Calculated properties

reaction Al(Me-amd)(CH3)* → Al(Me-amd)* + CH3* on Ru(10-11), Me-amd: N,N'-dimethylacetamidinate; optB88-vdW//rev-vdW-DF2 (remark: this method puts whole depositions too far uphill); reaction energy (each species adsorbed separately): -0.16 eV
pristine Mo(110), reaction GaCl3 → GaCl2* + Cl* at a full inhibitor layer of (dimethylamino)trimethylsilane (bound by SiMe3(NMe2) → SiC5H14N* + ½ H2; 2.0 per nm²), simulation cell cross-section 1.54 nm²; r2SCAN+rVV10 (remark: not checked against measurements; other bonds change too; the inhibitors move aside, over an unknown barrier); reaction energy (from the separated reactants to the adsorbed products): -4.48 eV
a-SiO<sub>2</sub> (4.1 OH/nm²), reaction O-H* + Ru(tmm)(CO)3 → O-Ru(CO)3(tmm·H)* (Ru(tmm)(CO)3 = tricarbonyl(trimethylenemethane)ruthenium) at a full inhibitor layer of butanoic acid (bound by nPrCOOH + OH* → C4H7O2* + H2O; 3.4 per nm²), less one molecule per cell,, simulation cell cross-section 1.45 nm²; rev-vdW-DF2//r2SCAN+rVV10 (remark: not checked against measurements; one patch of a glass that a learned potential made; the slab has a lower form); reaction energy (from the separated reactants to the adsorbed products): -0.55 eV
C<sub>2</sub>H<sub>2</sub>* + O* -> CHC* + OH* on Ir (211); RPBE//rev-vdW-DF2 (remark: not checked against measurements); reaction energy (each species adsorbed separately): -0.10 eV
pristine W(110), reaction Hf(NMe2)4 → C8H23HfN4* + H* (by C-H scission; Hf(NMe2)4 = tetrakis(dimethylamido)hafnium) at a full inhibitor layer of CF3COOH (bound by CF3COOH → C2OF3* + O* + ½ H2; 3.4 per nm²), less one molecule per cell,, simulation cell cross-section 1.48 nm²; optB88-vdW//r2SCAN+rVV10 (remark: not checked against measurements; a product has no bond to the surface, and might desorb); reaction energy (from the separated reactants to the adsorbed products): -2.00 eV
decomposition of surface-bound CHCHC to surface-bound CCHC and H on Rh(111) with 4.0 coadsorbed CH<sub>3</sub>C per nm², cell cross-section 1.01 nm^2; optB88-vdW//rev-vdW-DF2 (remark: not checked against measurements); reaction energy (each species adsorbed separately): 0.16 eV
*OSiO → *SiO + *O on t-WSi<sub>2</sub>(112) (tetragonal phase, Si-terminated); rev-vdW-DF2 (remark: not checked against measurements; the surface itself rearranges); reaction energy (each species adsorbed separately): 0.66 eV
clean Si(001)-(2×1) apart from the reaction site, reaction PHC(CH3)3* → PC(CH3)3* + H* (decomposition of an adsorbed fragment; the group's H moves to a surface Si atom that is three or more bonds from its site, and its P atom bonds to a surface Si atom that is two bonds from its site) at the two atoms of one dimer (Si-PHC(CH3)3 and Si-H), periodic surface cell, 2.36 nm²; HSE06-D3(BJ)//r2SCAN+rVV10 (remark: not checked against measurements); reaction energy: -0.27 eV; reaction energy (to the product, at the best site found): -0.57 eV